According to HSE06 hybrid DFT, SrZnSi (P6_3/mmc) (remark: without LO-TO splitting) has a highest Γ-point phonon frequency of 293 cm-1. According to HSE06 hybrid DFT, AuZnIn (F-43m) has a volume of 21 Å³ per atom. According to optB88-vdW, TaMo8 (I4/mmm) (sheared by +2.25% between the [001] and [100] axes) has a density of states within about 0.2 eV of the Fermi energy of 0.547 states/eV per atom. According to HSE06 hybrid DFT, GdTeF (P4/nmm) has a hole effective mass (harmonic mean over directions) of 0.332 mₑ and a maximum local spin moment of 7.007 Bohr magnetons. According to HSE06 hybrid DFT, Mg3N2 (P6_3/mmc) has a computed direct band gap of 2.534 eV. Experiment gives Mg3N2 (anti-bixbyite, Ia-3) a band gap of 2.8 eV. At the DFT-LDA level, HfW2TiO8 (Imm2) (remark: doubtful: it includes the strain energy of another functional's geometry) shows an E_form of -2.9 eV atom⁻¹. According to r2SCAN meta-GGA, ordered Li3Sb0.5As0.5 (P4/nmm) (2/2 superlattice) has a volume of 16 Å³ per atom. According to MGGAC, Al7As3Sb4 (R3m) has a CBM effective mass of 0.38 mₑ. According to r2SCAN meta-GGA, LaRu2Ga2C (P4/mmm) has a volume of 16 Å³ per atom. According to GW (G0W0 from r²SCAN), LiYF4 (P4/mmm) has a computed direct band gap of 11.20 eV. As measured, LiYF4 (scheelite, I41/a) has a band gap of 10.0 eV. According to vdW-DF2, ordered Sr0.5Ca0.5Br (R-3m) (remark: without LO-TO splitting) has a highest Γ-point phonon frequency of 151 cm-1. According to GGA-PBEsol, Ag3In (P6_3/mmc) (lattice parameters set to Pd3In values) has an intrinsic resistivity at 300 K of 4 micro-ohm cm. At the RPA@r²SCAN level, YScAuAg (F-43m) shows an E_form of -0.5 eV atom⁻¹. At the GGA-PBEsol level, In2AlSb3 (P3m1) (on the lattice of In2GaSb3) (remark: doubtful: the gap is so narrow that the bands may be crossed or inverted) shows a computed band-gap energy of 0.1 eV. According to GGA-PBEsol, TiNbRu6 (P4/mmm) has a bulk elastic modulus of 284 GPa. According to PET-OMat-S (machine-learned potential), MgCd3SSe3 (R3m) (+2% biaxial strain in the (0001) plane, other dimensions held) has an E(ε) − E(0) of 7.313 meV per atom and a ⟨σ∥⟩ (tension positive) of 1.986 GPa. According to QSGW, SrCaRuH6 (F-43m) has a computed band-gap energy of 4.7 eV. According to r2SCAN meta-GGA, V2PdCuS4 (P-3m1) has a computed band-gap energy of 0.0 eV. According to r2SCAN meta-GGA, Tl2PdHgBr6 (C2/m) (lattice parameters set to Tl2PdHgCl6 values) has a computed direct band gap of 1.300 eV. At the DFT-LDA level, ordered AlP0.6As0.4 (R3m) shows a volume of 21 Å³ per atom. At the HSE06 hybrid DFT level, Ti4TaV3Mn2 (Amm2) shows a volume of 15 Å³ per atom. According to MS-B86bl, CsLi2Au3Br6 (C2/m) has a CBM effective mass of 0.37 mₑ. According to SevenNet-0 (machine-learned potential), Ba6BiSb2Br3 (C2/m) has a volume of 42 Å³ per atom. According to GFN1-xTB (tight binding), NiSi2 (Fm-3m) (+3.6% equibiaxial strain in (111)) has an E(ε) − E(0) of 13.52 meV per atom and a ⟨σ∥⟩ (tension positive) of 3.722 GPa. According to r2SCAN meta-GGA, ZnSnP2 (P-4m2) (external pressure of 2 GPa) has a computed direct band gap of 1.047 eV. When ZnSnP2 (I-42d) at ambient pressure is measured, the band gap is 1.45 eV (298 K). At the SCAN level, NbRuIrCo (Pmmm) shows an E_form of -0.3 eV atom⁻¹. According to r²SCAN+SOC, BaSr4N2S2 (C2/m) has a hole effective mass (harmonic mean over directions) of 1.908 mₑ and an enthalpy of mixing ΔH_mix from the C2/m end members Sr5N2S2 and Ba5N2S2 of 6.323 meV per atom. According to LAK, RbCdYBrCl5 (P1) (remark: doubtful) has a hole effective mass (harmonic mean over directions) of 7.480 mₑ. According to HSE06 hybrid DFT, Li5TaO5 (C2/m) has a volume of 10 Å³ per atom. At the HISS level, EuOF (R-3m) shows a maximum local spin moment of 5.949 Bohr magnetons. According to PET-OMat-S (machine-learned potential), AuSnBi (F-43m) has a volume of 28 Å³ per atom. According to r2SCAN meta-GGA, HfZr4Ag (P4/mmm) has a volume of 22 Å³ per atom.